DFT-r2SCAN gives Zn2PN3 (space group Cmc2_1) (remark: no self-trapped carrier was found) a self-trapping energy of the hole polaron of 0.00 eV.
r2SCAN+rVV10 predicts that SrCd2Cl6 (space group Pbcn) has a self-trapping energy of the hole polaron of 0.91 eV, a hole polaron level depth (ε_pol − E_VBM) of 2.53 eV and a hole polaron hopping barrier of 0.117 eV.
DFT-r2SCAN gives CuIn2PSe2 (space group Cc) (remark: no self-trapped carrier was found) a self-trapping energy of the hole polaron of 0.00 eV.
DFT-r2SCAN predicts that BaMg2O3 (space group Cmc2_1) has a self-trapping energy of the hole polaron of 0.55 eV, a hole polaron level depth (ε_pol − E_VBM) of 1.48 eV and an energy level above the VBM of a hole self-trapped on O of 1.48 eV.
r2SCAN+rVV10 predicts that MgZn2Te3 (space group Cc) (remark: no self-trapped carrier was found) has a self-trapping energy of the hole polaron of 0.00 eV.
DFT-r2SCAN predicts that Mg3Mo2O9 (space group P2_1/m) has a self-trapping energy of the hole polaron of 1.00 eV and a hole polaron level depth (ε_pol − E_VBM) of 2.21 eV.
DFT-r2SCAN predicts that Au2SnO3 (space group P2_12_12_1) (remark: no self-trapped carrier was found) has a self-trapping energy of the hole polaron of 0.00 eV.
DFT-r2SCAN predicts that Ga3AlP4 (space group P-43m) (remark: no self-trapped carrier was found) has a self-trapping energy of the hole polaron of 0.00 eV.
r2SCAN+rVV10 predicts that In4SeS5 (space group P3m1) has a self-trapping energy of the hole polaron of 0.18 eV and a hole polaron level depth (ε_pol − E_VBM) of 0.67 eV.
DFT-r2SCAN gives ZnInAsSe (space group Pmn2_1) (remark: no self-trapped carrier was found) a self-trapping energy of the hole polaron of 0.00 eV.
DFT-r2SCAN gives Al2Se2S (space group Cc) a self-trapping energy of the hole polaron of 0.13 eV and a hole polaron level depth (ε_pol − E_VBM) of 0.68 eV.
DFT-r2SCAN gives CaHfO3 (space group R3c) a self-trapping energy of the hole polaron of 0.63 eV, a hole polaron level depth (ε_pol − E_VBM) of 1.78 eV and an energy level above the VBM of a hole self-trapped on O of 1.78 eV.
DFT-r2SCAN predicts that La2MgTiO6 (lanthanum magnesium titanate) (space group P2_1/c) has a self-trapping energy of the hole polaron of 0.385 eV and a hole polaron level depth (ε_pol − E_VBM) of 1.39 eV.
DFT-r2SCAN gives MgB9N (space group R-3m) (remark: no self-trapped carrier was found) a self-trapping energy of the hole polaron of 0.00 eV.
r2SCAN+rVV10 predicts that Y2Hf2O5Se2 (space group I4/mmm) (remark: no self-trapped carrier was found) has a self-trapping energy of the hole polaron of 0.00 eV.
DFT-r2SCAN predicts that MgZn3Te4 (space group I-42m) (remark: no self-trapped carrier was found) has a self-trapping energy of the hole polaron of 0.00 eV.
DFT-r2SCAN gives Mg3MoO6 (space group R-3) a self-trapping energy of the hole polaron of 0.95 eV and a hole polaron level depth (ε_pol − E_VBM) of 2.30 eV.
r2SCAN+rVV10 gives Na6O(SO4)2 (space group Fm-3m) a self-trapping energy of the hole polaron of 0.87 eV and a hole polaron level depth (ε_pol − E_VBM) of 1.82 eV.
r2SCAN+rVV10 predicts that MgCd2Se3 (space group Imm2) (remark: no self-trapped carrier was found) has a self-trapping energy of the hole polaron of 0.00 eV.
DFT-r2SCAN gives BaSr2(PO4)2 (space group R3m) a self-trapping energy of the hole polaron of 1.063 eV and a hole polaron level depth (ε_pol − E_VBM) of 3.00 eV.
DFT-r2SCAN gives RbNa2NbO4 (space group P21/m) a self-trapping energy of the hole polaron of 0.83 eV, a hole polaron level depth (ε_pol − E_VBM) of 2.24 eV and an energy level above the VBM of a hole self-trapped on O of 2.24 eV.
r2SCAN+rVV10 gives stannite CuZn2InS4 (space group I-42m) (remark: no self-trapped carrier was found) a self-trapping energy of the hole polaron of 0.00 eV.
r2SCAN+rVV10 predicts that Mg2HgZnS4 (space group I-42m) (remark: no self-trapped carrier was found) has a self-trapping energy of the hole polaron of 0.00 eV.
DFT-r2SCAN gives MgCd3S4 (space group P-43m) (remark: no self-trapped carrier was found) a self-trapping energy of the hole polaron of 0.00 eV.